[r2SCAN+rVV10] fluorinated w-ZnO(10-10) bearing 11.9 F per nm², etch step *ZnF + *O + HF(g) + H2O(g) → *ZnF-F + *O-H + H2O(g), where F is shared with Zn and Zn (HF splitting its H-F bond over ZnF and O, with H2O as the proton's relay), at a site with one Zn that starts bonded to O at 1.88, O at 1.93, O at 1.99 and F at 2.05 Å, 1.34 nm² cell (remark: the surface is metastable, as it has a lower form): length of the new zinc–fluorine bond in the reaction product = 2.06 angstrom, length of the new oxygen–hydrogen bond in the reaction product = 0.97 angstrom